Calculated properties

r2SCAN ΔSCF gives a P-for-Ge substitution neighboring a H interstitial in zinc-blende Si₀.₅Ge₀.₅ [F4̄3m] (an ordered alloy, charge 0, atom: P with 3 Si at 2.31 Å, part of the defect) (remark: such values missed their lab check, which had only other elements; one k-point can split like atoms by about 0.3 eV) a core-level P 2p binding-energy shift (relative to P on Ge's site at charge +1) of -1.18 eV, an initial-state part of the P 2p shift (relative to P on Ge's site at charge +1) of -1.22 eV and a final-state (screening) part of the P 2p shift (relative to P on Ge's site at charge +1) of 0.04 eV.